DFT results

Ba2IrPdIn4 (Amm2) by PET-OMat-S (machine-learned potential) -> B0 43 GPa
Ru2PtAl3 (P4/mmm), external pressure of 5 GPa by r2SCAN meta-GGA -> a 2.997 Å, c-axis lattice parameter 8.850 Å, mass per unit volume 9.990 g/cm3, nearest-neighbor distance averaged over all atoms 2.548 Å, minimum distance from Ru to its nearest neighbors 2.514 Å, longest center-to-vertex distance in the Ru coordination polyhedron 2.583 Å
C32H30O8S2 (P-1), external pressure of 2 GPa by HISS -> computed Eg^dir 1.296 eV
ordered In0.75Ga0.25TaO4 (C2) by PET-OMat-S (machine-learned potential) -> B0 170 GPa
Zr2FeGaC (P4/mmm) by HISS (remark: not the ground state) -> volume 16 A^3/atom
Zn4AlGaO7 (P63/mmc), -3% biaxial strain in the (0001) plane by r2SCAN meta-GGA -> strain perpendicular to the (0001) plane 2.160 %
CuGa4MnSe8 (R3m) by DFT (PBEsol) -> density of states N(E) averaged over approximately EF ± 0.4 eV 0.301 states/eV per atom, spin polarization P close to the Fermi level -14.08 %, largest atomic spin magnetic moment 3.334 Bohr magnetons
ZnGaSnBi3 (Imm2), under +4.5% shear between [001] and [100] by SevenNet-l3i5 (machine-learned potential) -> ΔE vs. the undeformed cell 1.269 meV atom⁻¹, stress in shear 0.279 GPa